Task: estimate the PBEsol+DMFT result for D03-ordered triiron aluminide (+2% biaxial strain in the (111) plane).
Answer: largest screened d-shell local moment in the paramagnetic phase 2.246 μB and maximum equal-time d-shell moment 2.562 μB

Task: estimate the r2SCAN result for Ag₂HgGeTe₄ [#31].
Answer: ρ 6.434 g/cm³, mean nearest-neighbour distance 2.678 Å, unit-cell parameter a 8.927 Å, b-axis lattice constant 7.780 Å, cell length c 7.427 Å and mean Te-site bond distance (CN = 4) 2.762 Å